Computed values

trigonal Cs2TeO3 (caesium tellurite) (P3), Bi_Te defect, 1 in 6 by HSE06 (remark: doubtful: it includes the strain energy of another functional's geometry) => substitution energy 2.55 eV
MoTe2 (molybdenum(IV) telluride), Al_Mo defect in a sheet, 1 in 12 by N12-SX (remark: doubtful) => electron affinity χ 4.36 eV
VMnGa (I4mm), neutral V vacancy, 27-atom cell by HISS => density of states within about 0.4 eV of the Fermi energy 0.372 states/eV per atom
stannite copper cadmium tin selenide, Si_Sn defect, 12.5% Si by r²SCAN => lattice constant a 5.836 Å, lattice parameter c 11.40 Å, doped-site bond distance d_avg, averaged over the 4 nearest neighbours 2.326 Å, ΔV/V (per-atom volumes) -1.119 %